Computed values

In5Ga3Se5S3 (space group P3m1) by PET-OMat-S+D3(BJ) (machine-learned potential) => bulk modulus K 29 GPa
Ca3Lu4O9 (space group R3) by GGA-PBEsol => bulk modulus K 131 GPa
Ti2TaSb (space group P4/mmm) by GGA-PBEsol => bulk modulus K 149 GPa
Ca3InMg (space group Cmcm, No. 63) by GGA-PBEsol => bulk modulus K 28 GPa
BrH2HgN (space group Pmma, No. 51) by MACE-MPA-0+D3(BJ) (machine-learned potential) => bulk modulus K 29 GPa
Ba5Sr4 (space group I4/mmm, No. 139) by PET-MAD-S 1.6 (machine-learned potential) => bulk modulus K 9 GPa
ordered Cs0.5Rb0.5PbBi (space group Imm2, No. 44) by GGA-PBEsol => bulk modulus K 12 GPa
PdGa4Al (space group I4/mcm) by rVV10 => bulk modulus K 69 GPa